crystal & case & theory & remark & lower end of the Ru–Ru bond-length range [Å] & maximum Ru–Ru bond length [Å] & r(Ru_surf–Hf_ads) [Å] \\
\hline
clean Ru(0001) surface & surface Ru atom (bonded to 9 Ru, and to Hf of the adsorbate; level with the adsorbate-free surface's top heavy atom) beside the adsorbed product of the step HfCl4 → HfCl3* + Cl*, coverage 0.99 per nm² & r2SCAN+rVV10 & the product may have lower forms & 2.58 & 2.79 & 2.53 \\